Calculated properties

According to DD-PBE0 on HSE06 geometries, S on C's site next to S on C's site in C (Fd-3m) (charge +1, spin 1/2, about C2h symmetry, nucleus: C with 4 C at 1.54 to 1.58 Å, 2.62 Å from the atom with the most spin, mean of 4 alike) has an isotropic ¹³C hyperfine coupling constant of 8.51 MHz, an anisotropic ¹³C HFC A_aniso (A∥ = A_iso + 2A_aniso) of 0.53 MHz and an integrated spin magnetization in the atom's Voronoi volume of 0.002 electrons.

At the r2SCAN on HSE06 geometries level, B on the Si site complexed with B on the C site (BSi–BC) in 3C-SiC (3C polytype, charge +1, spin 1/2, about Cs symmetry, nucleus: C with 4 Si at 1.88 to 1.91 Å, 2.96 Å from the atom with the most spin, mean of 2 alike) (remark: probably depends on the cell's size; in a test radical the isotropic part was over 25% off the all-electron value) shows an isotropic ¹³C hyperfine coupling constant of 7.55 MHz and an anisotropic ¹³C HFC A_aniso (A∥ = A_iso + 2A_aniso) of 3.83 MHz.